## tetragonal PtPdCaGe₂ [I4̄m2, tetragonal]
DFT-PBEsol results
lattice parameter along the a axis: 4.263 Å
c-axis lattice parameter: 10.15 Å
calculated density: 8.764 g cm⁻³
mean nearest-neighbor separation: 2.645 Å

## tetragonal InSc₂YN₄ [I4/mmm, tetragonal], +2% uniaxial deformation along [110]
DFT (r2SCAN) results
lattice parameter along the a axis: 4.716 Å
c-axis lattice parameter: 9.205 Å
calculated density: 5.673 g cm⁻³
mean nearest-neighbor separation: 2.298 Å
shortest Sc–neighbor distance in the first coordination shell: 2.301 Å
maximum first-shell bond length around scandium: 2.358 Å

## rhombohedral Y₂LaSi₆ [R3̄m, rhombohedral]
DFT-PBEsol results
lattice parameter along the a axis: 7.075 Å
c-axis lattice parameter: 12.10 Å
calculated density: 4.608 g cm⁻³
mean nearest-neighbor separation: 2.597 Å

## trigonal Zr₂S₃Te [P3m1, trigonal], biaxial ε∥ = +0.5%, (0001) plane
r²SCAN+rVV10 results
lattice parameter along the a axis: 3.763 Å
c-axis lattice parameter: 12.23 Å
calculated density: 4.499 g cm⁻³
mean nearest-neighbor separation: 2.625 Å
shortest S–neighbor distance in the first coordination shell: 2.542 Å
maximum first-shell bond length around sulfur: 2.588 Å

## ScIn2S4 [Imma]
DFT (r2SCAN) results
lattice parameter along the a axis: 7.654 Å
unit-cell parameter b: 7.733 Å
c-axis lattice parameter: 11.04 Å
calculated density: 4.094 g cm⁻³
mean nearest-neighbor separation: 2.571 Å
average bond length from Sc to its 6 closest atoms: 2.606 Å

## monoclinic Zn₂SnCdTe₄ [C2/m, monoclinic], biaxial ε∥ = +2%, (010) plane
DFT (r2SCAN) results
lattice parameter along the a axis: 14.35 Å
unit-cell parameter b: 4.149 Å
c-axis lattice parameter: 7.406 Å
calculated density: 6.672 g cm⁻³
mean nearest-neighbor separation: 2.932 Å
shortest Sn–neighbor distance in the first coordination shell: 3.120 Å

## monoclinic In₃AsS₃ [Cm, monoclinic], +1.5% uniaxial deformation along [001]
hybrid DFT (HSE06) results
lattice parameter along the a axis: 13.78 Å
unit-cell parameter b: 4.069 Å
c-axis lattice parameter: 7.274 Å
calculated density: 4.260 g cm⁻³
mean nearest-neighbor separation: 2.473 Å
shortest In–neighbor distance in the first coordination shell: 2.397 Å

## trigonal Sn₃GeS₂Se₆ [P3m1, trigonal], biaxial ε∥ = +1.6%, (0001) plane
r²SCAN+D3(BJ) results
lattice parameter along the a axis: 3.788 Å
c-axis lattice parameter: 24.19 Å
calculated density: 5.340 g cm⁻³
mean nearest-neighbor separation: 2.650 Å
shortest Ge–neighbor distance in the first coordination shell: 2.618 Å
maximum first-shell bond length around germanium: 2.620 Å

## tetragonal Ga₂SbBi [I4̄2d, tetragonal]
DFT (r2SCAN) results
lattice parameter along the a axis: 6.242 Å
c-axis lattice parameter: 12.47 Å
calculated density: 6.427 g cm⁻³
mean nearest-neighbor separation: 2.684 Å

## MgZnHgO3 [P2/m], +2% uniaxial strain along [001]
DFT (r2SCAN) results
lattice parameter along the a axis: 5.396 Å
unit-cell parameter b: 3.111 Å
c-axis lattice parameter: 8.849 Å
calculated density: 7.898 g cm⁻³
mean nearest-neighbor separation: 2.051 Å
mean transverse strain ε_trans: -1.121 %

## tetragonal Co₃V₂ [I4/mmm, tetragonal]
DFT (r2SCAN) results
lattice parameter along the a axis: 2.539 Å
c-axis lattice parameter: 17.74 Å
calculated density: 8.092 g cm⁻³
mean nearest-neighbor separation: 2.463 Å

## SrCaGe2Se4 [P2/m], +1.2% biaxial strain in the (001) plane
DFT (r2SCAN) results
lattice parameter along the a axis: 7.310 Å
unit-cell parameter b: 4.218 Å
c-axis lattice parameter: 7.185 Å
calculated density: 4.691 g cm⁻³
mean nearest-neighbor separation: 2.916 Å
shortest Ca–neighbor distance in the first coordination shell: 2.991 Å